DFT results

r2SCAN+rVV10 run on (0001)-oriented wurtzite Al0.67Sc0.33N between shorted (111)-oriented platinum electrodes, 8 cation planes thick, ordered alloy with zigzag chains of the rarer cation, fcc Pt strained to fit the film, abrupt single-domain model, with Al in place of the metal of the electrode's first plane at its top interface, polarized away from the top interface, at the interface that the polarization points toward (remark: not checked against measurements; an electrode reconstructed) finished: 2D density of Al(film)···Pt(electrode) close contacts = 10.9 per nm², minimum distance between Al in the film and Pt in the electrode = 2.53 Å, interatomic distance averaged over Al(film)···Pt(electrode) contacts = 2.71 Å, 2D density of Sc(film)···Pt(electrode) close contacts = 14.5 per nm², minimum distance between Sc in the film and Pt in the electrode = 2.67 Å, interatomic distance averaged over Sc(film)···Pt(electrode) contacts = 3.13 Å